Simulation summary

ZrC5H5Br3 in P-1, holes | HSE06 + spin-orbit coupling | thermopower at 300 K for a doping level of 1e+18 cm⁻³: 596 μV K⁻¹ | thermopower at 300 K for a doping level of 1e+19 cm⁻³: 398 μV K⁻¹ | thermopower at 300 K for a doping level of 1e+20 cm⁻³: 209 μV K⁻¹ | thermopower at 300 K for a doping level of 1e+21 cm⁻³: 66 μV K⁻¹
BaCd$_{2}$Ge$_{2}$ in #139 | r²SCAN + spin-orbit coupling (remark: The undoped crystal's own electrons and holes change the coefficient by 10 μV/K or more up to 10²¹ per cm³ at 300 K, up to 10²¹ at 600 K and up to 10²¹ at 900 K, and the second set's often at heavier doping and lower temperature too. Those values, of which some even have their sign reversed, hang on the overlap, and on giving electrons and holes the same relaxation time. r2SCAN can close a real gap) | undoped electrical conductivity over relaxation time at 300 K: 200 ×10¹⁸ per Ω m s | undoped electrical conductivity over relaxation time at 600 K: 210 ×10¹⁸ per Ω m s | undoped electrical conductivity over relaxation time at 900 K: 220 ×10¹⁸ per Ω m s